{"formula": "tetragonal AlScGeSe", "sg": "I-4m2", "xc": "TM", "volume [Å³/atom]": 19.8}